DFT results

r2SCAN+rVV10 gives hydroxylated monoclinic ZrO2(001), with 7.5 bridging OH per nm², after adsorbing 1.9 HF per nm² (1.07 nm² cell) (remark: from a provisional projection) an initial mean ICOHP of intact Zr–O backbonds, surface Zr later bonded to 1 added F of -4.60 eV and a mean ICOHP of the intact Zr–O back bonds after modification, for surface Zr bonded to 1 added F of -3.93 eV.
PBEsol gives migration of the gallium interstitial in alpha-quartz germanium dioxide [P3121, trigonal] (path: the lowest for long-range travel along one line, charge +3) (remark: a rival form or path lies close; not checked against measurements) a lowest principal value of the migration dipole tensor, P_saddle − ⟨P_ground⟩ with the ground state averaged over its orientations (positive when it dilates the lattice) of -2.4 eV, an intermediate principal value of the saddle-point elastic dipole tensor relative to the orientation-averaged ground state (positive = expansive) of -1.8 eV and a ΔP_max, largest principal elastic dipole of the transition state after subtracting the orientation-averaged ground-state dipole (positive for dilatation of the crystal) of 2.2 eV.
HSE06-D3(BJ)//r2SCAN+rVV10 predicts that the etch step *OH + *OH → *O + H2O(g) (H2O forming from OH and a neighbouring OH; once the site has reacted with 2 HF) on m-HfO2(-111), clean surface (1.31 nm² cell) (remark: not checked against measurements; a higher saddle may lie on the way; the initial surface may have a lower form; the reference surface relaxed to a lower form; the saddle covers only a later part of the step) has an activation barrier of 1.73 eV.
HSE06 on r2SCAN geometries predicts that a Ga atom (bonded to 4 O; to 6 O without the defect; 2.53 Å from the defect) at interstitial H (charge -1; as a hydroxyl; nearest metals Ga at 2.5 Å, Ga at 2.5 Å, Ga at 2.5 Å, Zn at 2.6 Å and Ga at 3.2 Å) in a-Ga-Zn-O (cation ratio Ga:Zn = 5:1) (remark: such values missed their lab check; a learned potential made the glass; metals trap two of the electrons) has a ⁷¹Ga C_Q of 25.3 MHz.